DFT-LDA run on rhombohedral Sn₆Cu₃NiCo₂ [R3̄] finished: average DOS within approximately ±0.4 eV of the Fermi level = 0.588 states/eV per atom
HSE run on monoclinic NbPbP₂O₈ [C2/m] (remark: doubtful: a missing or small moment may come from starting with too little spin, or none) finished: average DOS within approximately ±0.4 eV of the Fermi level = 0.173 states/eV per atom
r²SCAN run on monoclinic ordered Sn₀.₅Si₂Ge₀.₅C₂ [Cm] finished: average DOS within approximately ±0.4 eV of the Fermi level = 0.082 states/eV per atom, Γ-point frequency of the computational cell's topmost phonon branch = 841.2 1/cm, ΔH_mix relative to SnSi₄Ge₅ (Imm2) and SnSi₄C₅ (Imm2) = 207.1 meV atom⁻¹
rev-vdW-DF2 run on tetragonal ordered Mg₂.₅Cd₀.₅Pt₂Au [I4/mmm] finished: average DOS within approximately ±0.4 eV of the Fermi level = 0.262 states/eV per atom
GGA-PBEsol run on cubic Al₈Pt₃Ni [Pm3̄m] finished: average DOS within approximately ±0.4 eV of the Fermi level = 0.408 states/eV per atom
AM05 run on tetragonal CdCaGe [P4/nmm] finished: average DOS within approximately ±0.4 eV of the Fermi level = 0.261 states/eV per atom
r²SCAN run on tetragonal Au₂RuOs₃Sc₆ [I4mm] finished: average DOS within approximately ±0.4 eV of the Fermi level = 0.399 states/eV per atom, Γ-point frequency of the computational cell's topmost phonon branch = 329.0 1/cm, ΔH_mix relative to Sc₃Ru₂Au (P4/mmm) and Sc₃Os₂Au (P4/mmm) = -1.681 meV atom⁻¹
HISS run on Ti6NbAlC4 [P-6m2] finished: average DOS within approximately ±0.4 eV of the Fermi level = 0.341 states/eV per atom
AM05 run on Cu9Sn2Rh [Immm] finished: average DOS within approximately ±0.4 eV of the Fermi level = 0.427 states/eV per atom, ΔH_mix relative to Cu₃Sn (I4/mmm) and Cu₃Rh (I4/mmm) = -10.20 meV atom⁻¹
r²SCAN run on monoclinic CuGe₂As₃ [Cc], cell parameters taken from CuSn₂As₃ finished: average DOS within approximately ±0.4 eV of the Fermi level = 0.144 states/eV per atom
HSE run on orthorhombic Zn₃Ag₃PdCo₂Sc₃ [Imm2] finished: average DOS within approximately ±0.4 eV of the Fermi level = 0.405 states/eV per atom, spin polarization near the Fermi level = 6.49 %, highest spin magnetic moment among all atomic sites = 1.935 μ_B
GGA-PBEsol run on monoclinic Pd₄Ge [P2/m] finished: average DOS within approximately ±0.4 eV of the Fermi level = 0.513 states/eV per atom, Γ-point frequency of the computational cell's topmost phonon branch = 269.8 1/cm
r²SCAN run on orthorhombic Ti₅AgPt₄ [Pmmm] finished: average DOS within approximately ±0.4 eV of the Fermi level = 0.991 states/eV per atom, Γ-point frequency of the computational cell's topmost phonon branch = 279.8 1/cm
r²SCAN run on Ti8NbVCo2 [I4/mmm], +3% biaxial strain in the (001) plane, other dimensions held finished: average DOS within approximately ±0.4 eV of the Fermi level = 1.572 states/eV per atom
GGA-PBEsol run on CuNiO2 [C2/m] (remark: doubtful: it relaxed to a cell whose proportions differ from the given one's by over 8%) finished: average DOS within approximately ±0.4 eV of the Fermi level = 0.499 states/eV per atom, spin polarization near the Fermi level = 70.20 %, highest spin magnetic moment among all atomic sites = 0.771 μ_B
AM05 run on orthorhombic NbV₅C₂N₄ [Amm2], cell parameters taken from Ta₅NbC₂N₄ finished: average DOS within approximately ±0.4 eV of the Fermi level = 0.429 states/eV per atom
HSE run on orthorhombic Co₂YGe₂ [Fmmm] finished: average DOS within approximately ±0.4 eV of the Fermi level = 0.258 states/eV per atom
GAM run on cubic SnCu₄Sc [F4̄3m] finished: average DOS within approximately ±0.4 eV of the Fermi level = 0.594 states/eV per atom
r2SCAN+D3(BJ)-ATM+SOC run on MgScAg4 [F-43m] finished: average DOS within approximately ±0.4 eV of the Fermi level = 0.496 states/eV per atom
GGA-PBEsol run on tetragonal BiVNb₂ [P4/mmm] finished: average DOS within approximately ±0.4 eV of the Fermi level = 0.760 states/eV per atom, Γ-point frequency of the computational cell's topmost phonon branch = 256.6 1/cm
DFT-LDA run on monoclinic InScTe₂ [C2/m] finished: average DOS within approximately ±0.4 eV of the Fermi level = 0.294 states/eV per atom
HSE run on rhombohedral PtIr₃Nd₂ [R3̄m] finished: average DOS within approximately ±0.4 eV of the Fermi level = 0.511 states/eV per atom, spin polarization near the Fermi level = 8.84 %, highest spin magnetic moment among all atomic sites = 3.068 μ_B
GGA-PBEsol run on monoclinic ordered LaHf₀.₇₅Zr₀.₂₅Ge [C2/m] finished: average DOS within approximately ±0.4 eV of the Fermi level = 1.188 states/eV per atom, Γ-point frequency of the computational cell's topmost phonon branch = 204.9 1/cm, ΔH_mix relative to LaZrGe (I4/mmm) and LaHfGe (I4/mmm) = 0.060 meV atom⁻¹
AM05 run on monoclinic Cu₇FeCo₂ [Pm] finished: average DOS within approximately ±0.4 eV of the Fermi level = 0.642 states/eV per atom, spin polarization near the Fermi level = -45.04 %, highest spin magnetic moment among all atomic sites = 2.454 μ_B